Compound  Case  Method  Remark  BDE at 0 K [eV]
unimolecular gas-phase decomposition of FeBr(CO) to FeBr + CO  -  ωB97M-V//ωB97X-D3(BJ)  not checked against measurements; a ground state's spin is unsure  1.60
gas-phase dissociation MeOH → CH2OH + H  parent molecule: methanol  CCSD(T)//ωB97X-D3(BJ)  not checked against measurements  4.07